Calculated properties

Formula, Symmetry, System, Method, Remark, Result
"Pca2₁ Hf0.5Zr0.5O2 with 3.12% Zn on cation sites, compensated by vacancies on 1.56% of O sites", -, "(001) film, 0% biaxial strain, one Zr16Hf15ZnO63 SQS", PBEsol, not checked against measurements, lattice constant a 5.236 Å; lattice constant b 5.033 Å; lattice constant c 5.069 Å
gas-phase reaction Pt(CH3)3Cp → Pt(cyclo[CCHCHCHCH])(CH3)2 + CH4, -, -, CCSD(T)//PBE0-D3(BJ), not checked against measurements, reaction enthalpy at 298 K 172.8 kJ/mol
α-cristobalite SiO2(101) with 4.9 Si-CH3 per nm², -, "Al atom (bonded to 2 C and Cl, and to O of the surface) of intact adsorbed AlMe2Cl, coverage 0.61 per nm²", r2SCAN+rVV10, -, bond length Al-C 1.96 Å; bond length Al-Cl 2.15 Å; bond length Al-O (to the surface) 2.08 Å; height above the adsorbate-free surface's top heavy atom 0.5 Å
diamond cubic Si, No. 227, substitutional tantalum dopant, r²SCAN, the spin is unsure, "unpaired electrons (charge +1) 0.0; unpaired electrons (charge 0) 1; unpaired electrons (charge -1) 2; local moment on the Ta atom (charge 0, in its PAW sphere) 0.55 μB; local moment on the Ta atom (charge -1, in its PAW sphere) 0.96 μB"
unimolecular decomposition NbO2F⁻ → O⁻ + NbOF in vacuum, -, -, ωB97M-V//ωB97X-D3(BJ), not checked against measurements, dissociation energy at 0 K 7.49 eV
the reaction Al(CH3)F2* → Al(CH3)F* + F* on Al/Co-terminated CoAl(110), -, -, optB88-vdW//rev-vdW-DF2, the same calculation in rev-vdW-DF2 missed its lab check, activation barrier from the adsorbed reactant 0.63 eV; energy of the transition state relative to the gas-phase reactant -1.12 eV
clean β-Si3N4(0001) slab, -, "C atom (in CH3; bonded to 3 H, and to Si of the surface; one of 3 alike) of reacted InMe3 (split into In (on N) and 3 × CH3 (on Si)), coverage 0.67 × 10¹⁴ cm⁻²", HSE06 ΔSCF on r2SCAN+rVV10 geometries, "not checked against measurements; the surface is metastable, as it has a lower form; other products may be lower", core-level C 1s binding-energy shift (relative to C bonded to 3 H and In in gaseous InMe3) 0.13 eV
ZrCo2Si2, No. 139, r2SCAN lattice parameters and atomic positions, r2SCAN + Boltzmann transport with a constant relaxation time, this method missed its lab check on Hall coefficients for a constant mean free path, ordinary weak-field Hall coefficient at 295 K (negative if electron-like) (field along a) 1.39 ×10⁻¹⁰ m³/C; ordinary weak-field Hall coefficient at 295 K (negative if electron-like) (field along c) 1.61 ×10⁻¹⁰ m³/C; ordinary weak-field Hall coefficient at 295 K (negative if electron-like) (averaged over directions) 1.47 ×10⁻¹⁰ m³/C
non-crystalline Ga-Zn oxide of metal composition Ga:Zn = 1:1, -, "O atom (bonded to 3 Ga at 1.85 to 2.03 Å), defect-free quenched configuration #1", r2SCAN with semicore states, such values missed their lab check; a learned potential made the glass, quadrupole coupling C_Q of ¹⁷O 4.92 MHz
CH2FCl → CH2F + Cl (gas phase), -, -, PBE0-D3(BJ)//ωB97X-D3(BJ), not checked against measurements, bond dissociation energy at 0 K 3.56 eV
Pd3Pb2As, No. 36, "r2SCAN-optimized geometry, lattice parameters a > b > c", LAK + Boltzmann transport with a constant relaxation time, the same calculation in r2SCAN missed its lab check on Hall coefficients for a constant mean free path, ordinary weak-field Hall coefficient at 295 K (negative if electron-like) (field along a) -3.41 ×10⁻¹⁰ m³/C; ordinary weak-field Hall coefficient at 295 K (negative if electron-like) (field along b) -1.83 ×10⁻¹⁰ m³/C; ordinary weak-field Hall coefficient at 295 K (negative if electron-like) (field along c) -4.42 ×10⁻¹⁰ m³/C; ordinary weak-field Hall coefficient at 295 K (negative if electron-like) (averaged over directions) -3.22 ×10⁻¹⁰ m³/C
N on O's site in amorphous Ga-Zn oxide (Ga:Zn = 1:5), -, "at an O site originally bonded to Zn at 1.89 Å, Zn at 1.94 Å, Zn at 1.96 Å, Zn at 2.19 Å", HSE06, "a learned potential made the glass; not checked against measurements, and a related check on crystals missed; one site in one model", "reaction energy of filling the O vacancy (negative if favourable) (from ½N2, charge 0 when empty and -1 when filled, Fermi level at the conduction band minimum) 0.68 eV; reaction energy of filling the O vacancy (negative if favourable) (from ½N2, charge +2 when empty and -1 when filled, Fermi level at the conduction band minimum) -0.11 eV"
chlorinated m-HfO2(-111) with 9.2 Cl/nm², -, "reaction Hf* + 4 Cl* + HNMe2(g) → Hf vacancy + HfCl3(NMe2)(g) + HCl(g) at a top Hf atom (originally bonded to 4 O and 3 Cl), surface area of 1.31 nm² per cell", ωB97M-V//r2SCAN+rVV10, r2SCAN+rVV10 missed its lab check on which materials etch; includes the strain of a crowded layer; may include a rearrangement of the surface, overall reaction energy per atom removed 2.51 eV
amorphous phase of In-Ga-Zn-O with 3:1:1 cation stoichiometry, -, "In atom (bonded to 5 O; to 6 O without the defect; 2.69 Å from the defect) at an O vacancy (charge 0; the missing O was bonded to 2 In and 1 Zn; nearest metals In at 2.0 Å, Zn at 2.1 Å, In at 2.6 Å, In at 2.7 Å and Ga at 3.4 Å)", r²SCAN, not checked against measurements; a learned potential made the glass; it may ionize in a larger cell; with the core hole its sign may differ, initial-state In 1s binding-energy shift (relative to its element's mean in the defect-free film) 0.82 eV; initial-state In 1s binding-energy shift (relative to the same atom without the defect) 0.03 eV
"Mo (110), bare", -, "reaction Mo(cht)(CO)3 → Mo(cht)(CO)2* + CO* (Mo(cht)(CO)3 = tricarbonyl(cycloheptatriene)molybdenum) at a full inhibitor layer of acetylacetone (enol) (bound by Hacac → C5H7O2* + ½ H2; 3.3 per nm²), less one molecule per cell,, A = 1.54 nm² per cell", r2SCAN+rVV10, not checked against measurements; a spectator ligand has slipped on or left its metal, reaction energy (from the separated reactants to the adsorbed products) -1.22 eV
Mo-site Cu in free-standing 2H-MoSe2 single layer, -, -, HSE06, "such sites, shapes and spins missed their lab check", "net spin moment (charge -1) 4 μB; distance from the Cu atom to its nearest neighbour, Se (charge -1) 2.42 Å; Bader charge of the Cu atom (charge -1) 0.50 e; distance from the Cu atom to its nearest neighbour, Se (charge -2) 2.42 Å; Bader charge of the Cu atom (charge -2) 0.50 e"